Computed values

We ran r²SCAN on HfTi2C (R-3m) and found that its 5d-projected electron count per Hf site in the occupied bands is 3.1, its DOS-weighted average of E − EF over occupied Hf 5d states is -1.30 eV, its 3d-projected electron count per Ti site in the occupied bands is 2.8, its DOS-weighted average of E − EF over occupied Ti 3d states is -2.02 eV, its 2p-projected electron count per C site in the occupied bands is 3.4 and its DOS-weighted average of E − EF over occupied C 2p states is -3.38 eV.
When Ca2Cu4Ga3Ge (P-4m2, tetragonal) is calculated with r²SCAN, the 4s-projected electron count per Ge site in the occupied bands is 1.5, the DOS-weighted average of E − EF over occupied Ge 4s states is -8.58 eV, the 4p-projected electron count per Ge site in the occupied bands is 3.3 and the DOS-weighted average of E − EF over occupied Ge 4p states is -3.21 eV.
We ran r²SCAN on Mg8In3Bi2 (Cmmm, orthorhombic) and found that its 5s-projected electron count per In site in the occupied bands is 1.6, its DOS-weighted average of E − EF over occupied In 5s states is -5.72 eV, its 5p-projected electron count per In site in the occupied bands is 3.4, its DOS-weighted average of E − EF over occupied In 5p states is -2.64 eV, its 6s-projected electron count per Bi site in the occupied bands is 1.9 and its DOS-weighted average of E − EF over occupied Bi 6s states is -11.55 eV.
We ran r²SCAN on CaAl4S7 (Pmn21, orthorhombic) and found that its 3p-projected electron count per Al site in the occupied bands is 1.6, its 3p-projected electron count per S site in the occupied bands is 4.9 and its occupied S 3p band center relative to the valence band maximum is -2.03 eV.
We ran r²SCAN on LaPdGa3 (I4mm) and found that its 5d-projected electron count per La site in the occupied bands is 2.1, its DOS-weighted average of E − EF over occupied La 5d states is -2.28 eV, its 4f-projected electron count per La site in the occupied bands is 0.2, its DOS-weighted average of E − EF over occupied La 4f states is -1.57 eV, its 4d-projected electron count per Pd site in the occupied bands is 9.2 and its DOS-weighted average of E − EF over occupied Pd 4d states is -3.49 eV.
We ran r²SCAN on LaRhPN (P4/nmm) and found that its 3p-projected electron count per P site in the occupied bands is 2.9, its DOS-weighted average of E − EF over occupied P 3p states is -5.96 eV, its 2p-projected electron count per N site in the occupied bands is 4.0 and its DOS-weighted average of E − EF over occupied N 2p states is -4.65 eV.
We ran r²SCAN on MnPd4Sn (C2/m, monoclinic) and found that its 5p-projected electron count per Sn site in the occupied bands is 2.7 and its DOS-weighted average of E − EF over occupied Sn 5p states is -4.10 eV.
We ran r²SCAN on Mg4TiTa3N8 (R-3m, rhombohedral) and found that its 3d-projected electron count per Ti site in the occupied bands is 2.4, its DOS-weighted average of E − EF over occupied Ti 3d states is -4.16 eV, its 5d-projected electron count per Ta site in the occupied bands is 3.0, its DOS-weighted average of E − EF over occupied Ta 5d states is -5.20 eV, its 2p-projected electron count per N site in the occupied bands is 4.5 and its DOS-weighted average of E − EF over occupied N 2p states is -4.97 eV.
When YNiPb (Pnma, orthorhombic) is calculated with r²SCAN, the 4d-projected electron count per Y site in the occupied bands is 2.1, the DOS-weighted average of E − EF over occupied Y 4d states is -2.15 eV, the 3d-projected electron count per Ni site in the occupied bands is 8.9, the DOS-weighted average of E − EF over occupied Ni 3d states is -1.57 eV, the 6s-projected electron count per Pb site in the occupied bands is 1.5 and the DOS-weighted average of E − EF over occupied Pb 6s states is -9.28 eV.
We ran r²SCAN on La6PtZn5 (Cmmm, orthorhombic) and found that its 3d-projected electron count per Zn site in the occupied bands is 9.9 and its DOS-weighted average of E − EF over occupied Zn 3d states is -7.21 eV.
When Ca2Rh5InSi2 (P4/mbm, tetragonal) is calculated with r²SCAN, the 4d-projected electron count per Rh site in the occupied bands is 8.6, the DOS-weighted average of E − EF over occupied Rh 4d states is -2.57 eV, the 5s-projected electron count per In site in the occupied bands is 1.1, the DOS-weighted average of E − EF over occupied In 5s states is -6.22 eV, the 5p-projected electron count per In site in the occupied bands is 2.3 and the DOS-weighted average of E − EF over occupied In 5p states is -2.87 eV.
We ran r²SCAN on ZrRhGe (Pnma, orthorhombic) and found that its 4d-projected electron count per Zr site in the occupied bands is 3.0, its DOS-weighted average of E − EF over occupied Zr 4d states is -2.35 eV, its 4d-projected electron count per Rh site in the occupied bands is 8.3, its DOS-weighted average of E − EF over occupied Rh 4d states is -2.95 eV, its 4s-projected electron count per Ge site in the occupied bands is 1.3 and its DOS-weighted average of E − EF over occupied Ge 4s states is -9.50 eV.
We ran r²SCAN on Pd2CuAl3 (P4/mmm, tetragonal) and found that its 4d-projected electron count per Pd site in the occupied bands is 9.4, its DOS-weighted average of E − EF over occupied Pd 4d states is -4.31 eV, its 3d-projected electron count per Cu site in the occupied bands is 9.7, its DOS-weighted average of E − EF over occupied Cu 3d states is -4.22 eV, its 3p-projected electron count per Al site in the occupied bands is 2.3 and its DOS-weighted average of E − EF over occupied Al 3p states is -4.49 eV.
When stannite-type Cu2CoGeSe4 is calculated with r²SCAN, the 3d-projected electron count per Cu site in the occupied bands is 9.7, the occupied Cu 3d band center relative to the valence band maximum is -2.08 eV, the 3d-projected electron count per Co site in the occupied bands is 7.5, the occupied Co 3d band center relative to the valence band maximum is -2.80 eV, the 4s-projected electron count per Ge site in the occupied bands is 1.4 and the occupied Ge 4s band center relative to the valence band maximum is -9.89 eV.
We ran r²SCAN on In2Nb3F9 (C2/m, monoclinic) and found that its 5s-projected electron count per In site in the occupied bands is 1.7, its occupied In 5s band center relative to the valence band maximum is -3.18 eV, its 5p-projected electron count per In site in the occupied bands is 0.5, its occupied In 5p band center relative to the valence band maximum is -4.81 eV, its 4d-projected electron count per Nb site in the occupied bands is 3.2 and its occupied Nb 4d band center relative to the valence band maximum is -3.41 eV.
We ran r²SCAN on YV6Sn4 (R-3m, rhombohedral) and found that its 5p-projected electron count per Sn site in the occupied bands is 3.1 and its DOS-weighted average of E − EF over occupied Sn 5p states is -3.03 eV.
When Y2AgZn5 (Cmcm, orthorhombic) is calculated with r²SCAN, the 4d-projected electron count per Y site in the occupied bands is 2.5, the DOS-weighted average of E − EF over occupied Y 4d states is -2.00 eV, the 4d-projected electron count per Ag site in the occupied bands is 9.8, the DOS-weighted average of E − EF over occupied Ag 4d states is -5.25 eV, the 3d-projected electron count per Zn site in the occupied bands is 10 and the DOS-weighted average of E − EF over occupied Zn 3d states is -7.44 eV.
When Rb3Mg2PaSe6 (C2/m, monoclinic) is calculated with r2SCAN+rVV10, the 4p-projected electron count per Rb site in the occupied bands is 6.0, the occupied Rb 4p band center relative to the valence band maximum is -10.49 eV, the 6d-projected electron count per Pa site in the occupied bands is 2.7, the 5f-projected electron count per Pa site in the occupied bands is 1.7, the occupied Pa 5f band center relative to the valence band maximum is -0.75 eV and the 4p-projected electron count per Se site in the occupied bands is 5.0.
We ran r²SCAN on PaCrAl (C2/m, monoclinic) and found that its 3p-projected electron count per Al site in the occupied bands is 1.9 and its DOS-weighted average of E − EF over occupied Al 3p states is -2.32 eV.
We ran r2SCAN+U on NiAlW2O8 (P1, triclinic) and found that its 2p-projected electron count per O site in the occupied bands is 5.0 and its occupied O 2p band center relative to the valence band maximum is -4.85 eV.
When Ga2SnSb (I-42d) is calculated with r2SCAN+rVV10, the 5p-projected electron count per Sn site in the occupied bands is 2.5, the DOS-weighted average of E − EF over occupied Sn 5p states is -2.30 eV, the 5s-projected electron count per Sb site in the occupied bands is 1.4, the DOS-weighted average of E − EF over occupied Sb 5s states is -9.30 eV, the 5p-projected electron count per Sb site in the occupied bands is 3.3 and the DOS-weighted average of E − EF over occupied Sb 5p states is -2.68 eV.
When CaZn6Ga2 (P4/mmm, tetragonal) is calculated with r²SCAN, the 3d-projected electron count per Zn site in the occupied bands is 10, the DOS-weighted average of E − EF over occupied Zn 3d states is -7.88 eV, the 4s-projected electron count per Ga site in the occupied bands is 1.4, the DOS-weighted average of E − EF over occupied Ga 4s states is -6.91 eV, the 4p-projected electron count per Ga site in the occupied bands is 3.3 and the DOS-weighted average of E − EF over occupied Ga 4p states is -3.08 eV.
We ran r2SCAN+rVV10 on C12H14CuN4O4 (P21, monoclinic) and found that its 3d-projected electron count per Cu site in the occupied bands is 9.3, its occupied Cu 3d band center relative to the valence band maximum is -2.26 eV, its 2p-projected electron count per C site in the occupied bands is 2.6, its occupied C 2p band center relative to the valence band maximum is -5.48 eV, its 2p-projected electron count per O site in the occupied bands is 4.7 and its occupied O 2p band center relative to the valence band maximum is -3.73 eV.
When Bi2CmO4Br (P4/mmm, tetragonal) is calculated with r²SCAN, the 6s-projected electron count per Bi site in the occupied bands is 1.7, the occupied Bi 6s band center relative to the valence band maximum is -9.37 eV, the 6p-projected electron count per Bi site in the occupied bands is 1.4, the occupied Bi 6p band center relative to the valence band maximum is -4.44 eV, the occupation number n_6d per Cm atom is 1.1 and the ε_6d − E_VBM (Cm, occupied states) is -3.98 eV.
We ran r²SCAN on Sr2NCl (R-3m, rhombohedral) and found that its 2p-projected electron count per N site in the occupied bands is 4.9, its occupied N 2p band center relative to the valence band maximum is -0.32 eV, its 3p-projected electron count per Cl site in the occupied bands is 5.8 and its occupied Cl 3p band center relative to the valence band maximum is -4.88 eV.
We ran r2SCAN+rVV10 on KEu2I5 (P21/c, monoclinic) and found that its 3p-projected electron count per K site in the occupied bands is 6.0, its occupied K 3p band center relative to the valence band maximum is -15.46 eV, its 5d-projected electron count per Eu site in the occupied bands is 1.3, its 4f-projected electron count per Eu site in the occupied bands is 7.0, its occupied Eu 4f band center relative to the valence band maximum is -0.21 eV and its 5p-projected electron count per I site in the occupied bands is 5.4.
When NiRuGa2 (Fm-3m, cubic) is calculated with r²SCAN, the 3d-projected electron count per Ni site in the occupied bands is 8.9, the DOS-weighted average of E − EF over occupied Ni 3d states is -2.42 eV, the 4d-projected electron count per Ru site in the occupied bands is 7.6, the DOS-weighted average of E − EF over occupied Ru 4d states is -2.74 eV, the 4s-projected electron count per Ga site in the occupied bands is 1.0 and the DOS-weighted average of E − EF over occupied Ga 4s states is -8.17 eV.
When Mg2HfNi9 (R-3m) is calculated with r²SCAN, the 5d-projected electron count per Hf site in the occupied bands is 3.1, the DOS-weighted average of E − EF over occupied Hf 5d states is -3.00 eV, the 3d-projected electron count per Ni site in the occupied bands is 8.9 and the DOS-weighted average of E − EF over occupied Ni 3d states is -2.10 eV.
We ran r²SCAN on ScRu2In (Fm-3m, cubic) and found that its 5p-projected electron count per In site in the occupied bands is 2.1 and its DOS-weighted average of E − EF over occupied In 5p states is -2.88 eV.
We ran r2SCAN+rVV10 on C18H17Cl2NO5 (P1, triclinic) and found that its 2p-projected electron count per N site in the occupied bands is 1.8, its occupied N 2p band center relative to the valence band maximum is -8.38 eV, its 3p-projected electron count per Cl site in the occupied bands is 5.1 and its occupied Cl 3p band center relative to the valence band maximum is -2.97 eV.
We ran r2SCAN+U on V7Sb3O24 (P1, triclinic) and found that its 3d-projected electron count per V site in the occupied bands is 2.9, its occupied V 3d band center relative to the valence band maximum is -4.63 eV, its 5s-projected electron count per Sb site in the occupied bands is 0.6, its occupied Sb 5s band center relative to the valence band maximum is -9.67 eV, its 5p-projected electron count per Sb site in the occupied bands is 1.0 and its occupied Sb 5p band center relative to the valence band maximum is -6.64 eV.
When Cs3CdH5 (I4/mcm, tetragonal) is calculated with r²SCAN, the 5p-projected electron count per Cs site in the occupied bands is 6.0, the occupied Cs 5p band center relative to the valence band maximum is -8.60 eV, the 4d-projected electron count per Cd site in the occupied bands is 10, the occupied Cd 4d band center relative to the valence band maximum is -7.70 eV, the 1s-projected electron count per H site in the occupied bands is 1.6 and the occupied H 1s band center relative to the valence band maximum is -1.77 eV.